r²SCAN+rVV10 run on RbKSnSe2S (space group P-1) finished: electrons per atom (filled shells, Sn 5p) = 2.1, electrons per atom (filled shells, Se 4p) = 4.8, band centre from the valence band top (filled shells, Se 4p) = -1.38 eV, electrons per atom (filled shells, S 3p) = 5.0, band centre from the valence band top (filled shells, S 3p) = -1.22 eV
DFT-r2SCAN run on Ba3InRu2O9 (space group P-3m1) finished: electrons per atom (filled shells, Ru 4d) = 5.7, band centre from the Fermi level (filled shells, Ru 4d) = -4.34 eV, electrons per atom (filled shells, O 2p) = 5.0, band centre from the Fermi level (filled shells, O 2p) = -3.59 eV
r²SCAN+U run on MgV2O2F6 (space group P1) finished: electrons per atom (filled shells, V 3d) = 2.9, band centre from the valence band top (filled shells, V 3d) = -3.59 eV, electrons per atom (filled shells, O 2p) = 4.6, band centre from the valence band top (filled shells, O 2p) = -3.82 eV, electrons per atom (filled shells, F 2p) = 5.7, band centre from the valence band top (filled shells, F 2p) = -4.35 eV
DFT-r2SCAN run on La4Ir8P7 (space group P2_1/m) finished: electrons per atom (filled shells, P 3p) = 3.5, band centre from the Fermi level (filled shells, P 3p) = -5.07 eV
DFT-r2SCAN run on Li2CePN (space group I4/mcm) finished: electrons per atom (filled shells, N 2p) = 4.0, band centre from the valence band top (filled shells, N 2p) = -1.87 eV
DFT-r2SCAN run on Ba2Al3Ge (space group Pmm2) finished: electrons per atom (filled shells, Ba 5p) = 6.0, band centre from the Fermi level (filled shells, Ba 5p) = -13.76 eV, electrons per atom (filled shells, Al 3p) = 2.6, band centre from the Fermi level (filled shells, Al 3p) = -2.05 eV, electrons per atom (filled shells, Ge 4s) = 1.4, band centre from the Fermi level (filled shells, Ge 4s) = -8.67 eV
r²SCAN+rVV10 run on Ba5IrBi2 (space group Pnma) finished: electrons per atom (filled shells, Bi 6p) = 4.9, band centre from the Fermi level (filled shells, Bi 6p) = -1.69 eV
r²SCAN+U+rVV10 run on KMnAsCl6 (space group P312) finished: electrons per atom (filled shells, As 4p) = 2.2, electrons per atom (filled shells, Cl 3p) = 5.5, band centre from the valence band top (filled shells, Cl 3p) = -2.13 eV